First-principles data

gaseous Cu(Me-amd), 10 Pa in 100 Pa of N2, Me-amd: N,N'-dimethylacetamidinate / unimolecular rate theory on ωB97M-V//PBE0-D3(BJ) (remark: this method missed its lab check on main-group rates; the vapour is mostly oligomers, which may decompose faster; faster routes may be missing) / lg(k_upper / s⁻¹) at 100 °C, one-step unimolecular decomposition via monomers, sum over channels: -24.7 / lg(k_upper / s⁻¹) at 200 °C, one-step unimolecular decomposition via monomers, sum over channels: -14.2 / lg(k_upper / s⁻¹) at 300 °C, one-step unimolecular decomposition via monomers, sum over channels: -7.5 / lg(k_upper / s⁻¹) at 400 °C, one-step unimolecular decomposition via monomers, sum over channels: -3.2 / temperature at which an upper bound on the total one-step unimolecular decomposition rate by way of monomers reaches 0.01 s⁻¹: 435 °C
gaseous CuCl, 10 Pa diluted in 100 Pa N2 / unimolecular rate theory on r2SCAN-D4//PBE0-D3(BJ) (remark: the same calculation in ωB97M-V missed its lab check on main-group rates; the vapour is mostly oligomers, which may decompose faster; faster routes may be missing) / lg(k_upper / s⁻¹) at 100 °C, one-step unimolecular decomposition via monomers, sum over channels: -65.8 / lg(k_upper / s⁻¹) at 200 °C, one-step unimolecular decomposition via monomers, sum over channels: -48.6 / lg(k_upper / s⁻¹) at 300 °C, one-step unimolecular decomposition via monomers, sum over channels: -37.5 / lg(k_upper / s⁻¹) at 400 °C, one-step unimolecular decomposition via monomers, sum over channels: -29.8